Computed values

FeSnPb2O6 (R3) was studied in DFT-r2SCAN (remark: doubtful: it includes the strain energy of another functional's geometry), where its alloy formation enthalpy from the R-3 parent compounds FePbO$_{3}$ and SnPbO$_{3}$ equals 31.06 meV per atom.